Task: estimate the PBEsol on r²SCAN geometries result for Be_Ru substitutional defect in amorphous Ru₇₀Ta₃₀ (average over sites) (remark: the same calculation in r2SCAN missed its lab check; a learned potential made the glass; some hops differ from the host atom's; sites were chosen for an easy hop of the host's atom).
Answer: vacancy-mechanism activation energy referenced to Ru self-diffusion, ΔE_m − E_b with E_b positive for attraction -0.05 eV

Q: What does DFT (r2SCAN) give for P_Ru substitutional defect in amorphous Ru₅₀Ta₅₀ (average over sites) (remark: this method missed its lab check; a learned potential made the glass; only 2 sites gave a value; sites were chosen for an easy hop of the host's atom)?
A: The vacancy-mechanism activation energy referenced to Ru self-diffusion, ΔE_m − E_b with E_b positive for attraction is -0.14 eV.

Q: What does RPBE on r²SCAN geometries give for Sb_Ru substitutional defect in amorphous Ru₇₂B₂₈ (average over sites) (remark: the same calculation in r2SCAN missed its lab check; a learned potential made the glass; some hops differ from the host atom's; only 1 site gave a value; sites were chosen for an easy hop of the host's atom)?
A: The vacancy-mechanism activation energy referenced to Ru self-diffusion, ΔE_m − E_b with E_b positive for attraction is -1.31 eV.

Task: estimate the PBEsol on r²SCAN geometries result for Be_Ru substitutional defect in amorphous Ru₈₀P₂₀ (average over sites) (remark: the same calculation in r2SCAN missed its lab check; a learned potential made the glass; some hops end in hardly any well; sites were chosen for an easy hop of the host's atom).
Answer: vacancy-mechanism activation energy referenced to Ru self-diffusion, ΔE_m − E_b with E_b positive for attraction -0.57 eV